Simulation summary

Compound, System, Theory, Lowest energy found relative to the nearest-neighbour configuration for defects 3.64 Å apart in charge state 0 [eV], Lowest energy found relative to the nearest-neighbour configuration for defects 4.7 Å apart in charge state 0 [eV]
rock-salt MgO, sodium-on-magnesium substitution complexed with a fluorine-on-oxygen substitution, r2SCAN meta-GGA, 0.44, 0.38